| Compound | Space group | Method | Calculated density [g cm⁻³] | Decomposition energy ΔE_d (compound minus competing phases) [meV/atom] | Cohesive energy E_c [eV per atom] | Density of states at the Fermi level [per eV per atom] |
|---|---|---|---|---|---|---|
| Ti-Nb-Al compound Ti3Nb2Al | P-3m1, no. 164 | r²SCAN | 5.77 | 56 | 5.21 | 0.64 |